[SCAN] monoclinic Si5C4Ge in Cm: density of states within about 0.4 eV of the Fermi level = 0.092 states/eV per atom
[DFT-PBE] alpha′-Ag3In in Pm-3m, neutral In interstitial (In_i), 32 atoms per supercell: density of states within about 0.4 eV of the Fermi level = 0.300 states/eV per atom
[DFT (r2SCAN)] NbWSe4, nanosheet: density of states within about 0.4 eV of the Fermi level = 0.447 states/eV per atom
[r2SCAN+rVV10] hexagonal SnReS4 in P-6m2, neutral vacancy on the S sublattice (VS) (next to 3 Sn), 24 atoms per supercell: density of states within about 0.4 eV of the Fermi level = 0.443 states/eV per atom
[DFT-PBE] Ti3Se4 in P63/m: density of states within about 0.4 eV of the Fermi level = 0.625 states/eV per atom
[DFT-PBEsol] rhombohedral PtTe in R-3m, neutral vacancy on the Te sublattice (VTe), 28 atoms per supercell: density of states within about 0.4 eV of the Fermi level = 0.484 states/eV per atom
[SCAN] Be in P63/mmc: density of states within about 0.4 eV of the Fermi level = 0.060 states/eV per atom
[DFT-PBEsol] cubic Mn3Fe5 in Im-3m, neutral vacancy on the Fe sublattice (VFe) (next to 2 Fe and 6 Mn), 32 atoms per supercell: density of states within about 0.4 eV of the Fermi level = 1.374 states/eV per atom, spin polarisation near the Fermi level = 50.31 %, net spin moment of the cell = 51.6 μB, largest spin moment on one atom = 2.189 μB
[DFT-PBEsol] L10 NiFe in P4/mmm, neutral O interstitial, 32-atom cell: density of states within about 0.4 eV of the Fermi level = 0.853 states/eV per atom, spin polarisation near the Fermi level = -25.14 %, net spin moment of the cell = 50.31 μB, largest spin moment on one atom = 2.573 μB
[DFT-PBEsol] In2PSb in R3m: density of states within about 0.4 eV of the Fermi level = 0.070 states/eV per atom
[DFT (r2SCAN)] rhombohedral Si2CGe in R3m, neutral C-on-Ge antisite defect (CGe), 28 atoms per supercell: density of states within about 0.4 eV of the Fermi level = 0.125 states/eV per atom
[DFT (r2SCAN)] ZrTi7N4 in Amm2: density of states within about 0.4 eV of the Fermi level = 0.473 states/eV per atom
[DFT (r2SCAN)] monoclinic Si4GeCSn2 in Cm: density of states within about 0.4 eV of the Fermi level = 0.102 states/eV per atom, energy of mixing from Si2GeSn and Si2CSn in the Cm structure = 4.081 meV/atom
[DFT (r2SCAN)] hexagonal SrCuSb in P6_3/mmc, substitutional Sc impurity at the Sr site (ScSr), 12.5% Sc doping: density of states within about 0.4 eV of the Fermi level = 0.366 states/eV per atom
[DFT (LDA)] tetragonal HfWO4 in P4/mmm, neutral interstitial Cu (Cu_i), 24 atoms per supercell: density of states within about 0.4 eV of the Fermi level = 0.533 states/eV per atom
[DFT-PBEsol] Si3CGe2 in Cm: density of states within about 0.4 eV of the Fermi level = 0.095 states/eV per atom
[DFT-PBE] rhombohedral Li4CaMgSi2 in R3m, neutral vacancy on the Mg sublattice (VMg), 32 atoms per supercell: density of states within about 0.4 eV of the Fermi level = 0.261 states/eV per atom
[DFT-PBEsol] tetragonal CuZr2Sb3 in P-4m2, substitutional Si impurity at the Sb site (SiSb) (5-fold site), 8.33% Si doping: density of states within about 0.4 eV of the Fermi level = 0.575 states/eV per atom
[DFT-PBE] Cu3Au-type HfRh3, substitutional Mo impurity at the Hf site (MoHf), 1/8 substitution: density of states within about 0.4 eV of the Fermi level = 0.830 states/eV per atom
[DFT (r2SCAN)] ZrTaNb4N6 in Cm: density of states within about 0.4 eV of the Fermi level = 0.309 states/eV per atom, energy of mixing from TaNb2N3 and ZrNb2N3 in the Amm2 structure = 9.209 meV/atom
[DFT (r2SCAN)] alpha-Rh2As, neutral Rh interstitial (Rh_i), 24 atoms per supercell: density of states within about 0.4 eV of the Fermi level = 0.376 states/eV per atom
[DFT-PBEsol] cubic Ti4CN3 in Pm-3m, substitutional Nb impurity at the Ti site (NbTi) (next to 6 N), 6.25% Nb doping: density of states within about 0.4 eV of the Fermi level = 0.370 states/eV per atom
[DFT (r2SCAN)] TiRuO4 in P-421m: density of states within about 0.4 eV of the Fermi level = 0.477 states/eV per atom
[DFT (r2SCAN)] tetragonal CuIn5Se8 in I-4m2: density of states within about 0.4 eV of the Fermi level = 0.277 states/eV per atom